GdSBr (P2_1/c) was studied in r²SCAN+rVV10 shifted to the HSE06 gap, where its direct absorption onset at α = 1 μm⁻¹ equals 3.59 eV, its theoretical absorption onset relative to the band gap equals 0.03 eV, its direct absorption onset at α = 10 μm⁻¹ equals 3.98 eV, its direct contribution to the absorption coefficient at 589 nm equals 0.00 per μm and its theoretical maximum power conversion efficiency of a 0.5 μm thick solar cell from direct absorption equals 0.9 %.
Within r²SCAN shifted to the HSE06 gap, Cs2Mg3F8 (C2/m) is found to have a direct absorption onset at α = 1 μm⁻¹ of 8.19 eV, a theoretical absorption onset relative to the band gap of 0.20 eV, a direct absorption onset at α = 10 μm⁻¹ of 9.63 eV, a direct contribution to the absorption coefficient at 589 nm of 0.00 per μm and a theoretical maximum power conversion efficiency of a 0.5 μm thick solar cell from direct absorption of 0.0 %.
Within r²SCAN+U shifted to the HSE06 gap, InCrMo2O8 (P-3m1) is found to have a direct absorption onset at α = 1 μm⁻¹ of 3.59 eV, a theoretical absorption onset relative to the band gap of 0.12 eV, a direct absorption onset at α = 10 μm⁻¹ of 4.07 eV, a direct contribution to the absorption coefficient at 589 nm of 0.00 per μm and a theoretical maximum power conversion efficiency of a 0.5 μm thick solar cell from direct absorption of 0.9 %.
Within r²SCAN shifted to the HSE06 gap, LaY(AsO4)2 (I-4) is found to have a direct absorption onset at α = 1 μm⁻¹ of 6.17 eV, a theoretical absorption onset relative to the band gap of 0.05 eV, a direct absorption onset at α = 10 μm⁻¹ of 6.62 eV, a direct contribution to the absorption coefficient at 589 nm of 0.00 per μm and a theoretical maximum power conversion efficiency of a 0.5 μm thick solar cell from direct absorption of 0.0 %.
Within r²SCAN shifted to the HSE06 gap, Na2SiN2 (Pbcn) is found to have a direct absorption onset at α = 1 μm⁻¹ of 4.62 eV, a theoretical absorption onset relative to the band gap of 1.07 eV, a direct absorption onset at α = 10 μm⁻¹ of 5.50 eV, a direct contribution to the absorption coefficient at 589 nm of 0.00 per μm and a theoretical maximum power conversion efficiency of a 0.5 μm thick solar cell from direct absorption of 0.0 %.
Tl2Ca3Br8 (C2/m) was studied in r²SCAN+rVV10 shifted to the HSE06 gap, where its direct absorption onset at α = 1 μm⁻¹ equals 5.09 eV, its theoretical absorption onset relative to the band gap equals 0.09 eV, its direct absorption onset at α = 10 μm⁻¹ equals 5.26 eV, its direct contribution to the absorption coefficient at 589 nm equals 0.00 per μm and its theoretical maximum power conversion efficiency of a 0.5 μm thick solar cell from direct absorption equals 0.0 %.
LuTiO3Br (C2/m) was studied in r²SCAN shifted to the HSE06 gap, where its direct absorption onset at α = 1 μm⁻¹ equals 4.19 eV, its theoretical absorption onset relative to the band gap equals 0.03 eV, its direct absorption onset at α = 10 μm⁻¹ equals 4.93 eV, its direct contribution to the absorption coefficient at 589 nm equals 0.00 per μm and its theoretical maximum power conversion efficiency of a 0.5 μm thick solar cell from direct absorption equals 0.0 %.
Within r²SCAN+rVV10 shifted to the HSE06 gap, Cs3Rb2KI6 (C2/m) is found to have a direct absorption onset at α = 1 μm⁻¹ of 4.95 eV, a theoretical absorption onset relative to the band gap of 0.02 eV, a direct absorption onset at α = 10 μm⁻¹ of 5.54 eV, a direct contribution to the absorption coefficient at 589 nm of 0.00 per μm and a theoretical maximum power conversion efficiency of a 0.5 μm thick solar cell from direct absorption of 0.0 %.
GdTm(PO4)2 (I-4m2) was studied in r²SCAN shifted to the HSE06 gap (remark: 4f levels left out), where its direct absorption onset at α = 1 μm⁻¹ equals 7.97 eV, its theoretical absorption onset relative to the band gap equals 0.10 eV, its direct absorption onset at α = 10 μm⁻¹ equals 9.44 eV, its direct contribution to the absorption coefficient at 589 nm equals 0.00 per μm and its theoretical maximum power conversion efficiency of a 0.5 μm thick solar cell from direct absorption equals 0.0 %.
KNOF2 (Pnma) was studied in r²SCAN shifted to the HSE06 gap, where its direct absorption onset at α = 1 μm⁻¹ equals 5.14 eV, its theoretical absorption onset relative to the band gap equals 0.04 eV, its direct absorption onset at α = 10 μm⁻¹ equals 5.17 eV, its direct contribution to the absorption coefficient at 589 nm equals 0.00 per μm and its theoretical maximum power conversion efficiency of a 0.5 μm thick solar cell from direct absorption equals 0.0 %.
Within r²SCAN+U shifted to the HSE06 gap, Mn(BF4)2 (Pnma) is found to have a direct absorption onset at α = 1 μm⁻¹ of 8.56 eV, a theoretical absorption onset relative to the band gap of 0.72 eV, a direct absorption onset at α = 10 μm⁻¹ of 9.79 eV, a direct contribution to the absorption coefficient at 589 nm of 0.00 per μm and a theoretical maximum power conversion efficiency of a 0.5 μm thick solar cell from direct absorption of 0.0 %.
Within r²SCAN+rVV10 shifted to the HSE06 gap, CdSn2Br6 (R-3m) is found to have a direct absorption onset at α = 1 μm⁻¹ of 2.90 eV, a theoretical absorption onset relative to the band gap of 0.12 eV, a direct absorption onset at α = 10 μm⁻¹ of 3.57 eV, a direct contribution to the absorption coefficient at 589 nm of 0.00 per μm and a theoretical maximum power conversion efficiency of a 0.5 μm thick solar cell from direct absorption of 5.3 %.